Simulation summary

PBE0-D3(BJ) predicts that the gas-phase reaction PtBr2 → PtBr + Br (remark: spin-orbit coupling is treated only roughly) has a Pt-Br bond distance to the departing ligand in the reactant complex of 2.276 angstrom, a Σ(Wiberg-Mayer bond orders) to the leaving ligand of 0.97, a reciprocal of the compliance constant of the bond that breaks of 277 N/m, a Σq_Bader over the atoms of the leaving ligand, reactant state of -0.21 e and an unrelaxed electronic dissociation energy of 325 kJ mol⁻¹.